First-principles data

aqueous [Zr(NCS)(OH)3(H2O)2], octahedral, singlet, ligand bound by 1 N; ligand, in any protonation state: thiocyanate
functional: B3LYP-D4/C-PCM with 12 explicit outer waters
⟨r(Zr–N_lig)⟩: 2.239 angstrom
mean Zr–OH bond distance: 2.012 angstrom
average zirconium–water bond length: 2.316 angstrom
number of hydrogen bonds accepted from the solute by outer-shell water molecules: 6
no. of H-bonds accepted from outer H₂O: 5